DFT results

cesium lead fluoride (Cs₂PbF₆) (No. 164)
functional: vdW-DF3-opt2
m_e*: 0.98 m₀

orthorhombic SiS2 (Ibam), +1.5% uniaxial strain along [100]
functional: DFT (LDA)
remark: doubtful: it relaxed to a cell whose proportions differ from the given one's by over 8%
strain energy E_s: 0.059 meV/atom
uniaxial normal stress (compression negative): 0.076 GPa

HgZn₄Te₃S₂ (No. 1)
functional: Stillinger-Weber (force field)
Hill-averaged shear modulus G_H: 27.49 GPa
modulus of elasticity (Hill average): 73.28 GPa
highest zone-center phonon frequency of the computed cell: 425.5 cm⁻¹
ΔE_mix vs. I4̄ HgZn₄S₅ and I4̄ HgZn₄Te₅: 24.46 meV/atom
Poisson's ratio (Hill): 0.333
longitudinal acoustic velocity (polycrystalline average): 4.330 km s⁻¹

Ti3MoIr2 (Cmmm), +1% biaxial strain in the (001) plane
functional: DFT (LDA)
N(E) within ~0.2 eV of E_F: 0.403 states/eV per atom
strain energy E_s: 3.008 meV/atom
average in-plane stress (tensile positive): 3.597 GPa

ScInO3 (Pnma)
functional: DFT-HSE06
calculated VBM–CBM gap: 4.45 eV

PbHgSSe (No. 156)
functional: DFT-r2SCAN
a-axis length: 4.293 angstrom
cell parameter along the c axis: 7.179 angstrom
crystal density: 7.519 g/cc
average nearest-neighbor distance: 2.644 angstrom

HgZn2S3 (Imm2)
functional: Stillinger-Weber (force field)
cell volume per atom: 21.4 Å^3/atom

intermetallic BaCa₂LaCu (No. 123)
functional: MACE-MPA-0 (machine-learned potential)
formation energy per atom: 0.02 eV atom⁻¹